First-principles data

Task: estimate the PBE+D3(BJ) result for MnGa2S4 in R3m.
Answer: magnetic moment per atom 0.62 Bohr magnetons per atom

Q: What does RPBE+U give for the (001) surface of KMnS2 in C2/c (12.2 Å film)?
A: The magnetic moment per atom is 1.00 Bohr magnetons per atom.

Q: What does PBEsol give for the (001) face of cubic CoSe2 (t_film = 5.8 Å)?
A: The magnetic moment per atom is 0.33 Bohr magnetons per atom.

Q: What does PBEsol give for the (100) face of tetragonal intermetallic Fe2CoNi in I-4m2 (t_film = 5.2 Å)?
A: The magnetic moment per atom is 2.02 Bohr magnetons per atom.

Task: estimate the LDA (VWN) result for the (110) face of tetragonal intermetallic RuFe2Ni in P4/mmm (t_film = 8.4 Å).
Answer: magnetic moment per atom 1.52 Bohr magnetons per atom

Q: What does PBE give for trigonal manganese niobium phosphide MnNbP2 in P-3m1?
A: The magnetic moment per atom is 0.49 Bohr magnetons per atom.

Task: estimate the LDA result for tetragonal intermetallic Ni2MnGa in I4/mmm.
Answer: magnetic moment per atom 0.98 Bohr magnetons per atom
As measured, Ni2MnGa (Fm-3m) has a saturation moment per atom of 1.05 μB.

Task: estimate the PBE result for a sheet of nickel oxide NiO.
Answer: magnetic moment per atom 0.50 Bohr magnetons per atom

Task: estimate the PBE result for the (110) face of L10 NiFe (t_film = 5.2 Å).
Answer: magnetic moment per atom 1.79 Bohr magnetons per atom

Task: estimate the rev-vdW-DF2 result for orthorhombic Cr2SbBr2I in Pmm2.
Answer: magnetic moment per atom 1.10 Bohr magnetons per atom

Q: What does PBE give for cubic cesium cobalt fluoride Cs3CoF6 in Fm-3m (remark: not the ground state)?
A: The magnetic moment per atom is 0.40 Bohr magnetons per atom.

Task: estimate the PBEsol result for the (10-10) face of trigonal intermetallic PdNi in P-3m1 (t_film = 4.6 Å).
Answer: magnetic moment per atom 0.54 Bohr magnetons per atom